Q: What does LDA on r2SCAN+rVV10 geometries give for a shorted metal-ferroelectric-metal structure of Pca2_1 Hf$_{0.5}$Zr$_{0.5}$O$_2$(001) with Ti-terminated TiN(111) as top and bottom electrodes (8 cation planes thick, ordered alloy, rock-salt TiN strained to fit the film, abrupt single-domain model, polarization counted from cubic fluorite, polarized from bottom to top, with one added O atom between cation planes 4 and 5 from the bottom, one per 79 Å², neutral cell) (remark: not checked against measurements; the added atom left the layer that it was put in; the film became distorted at an interface)?
A: The formation energy of the added O (relative to O2 at 0 K, uncorrected) is -4.74 eV.